r²SCAN gives the (111) facet of Ir2Si (space group #225) (12.9 Å film) a mean distance to the nearest neighbour of 2.414 Å, a distance between the film's outermost nuclei of 11.19 Å and a shortest distance between two atoms of 2.405 Å.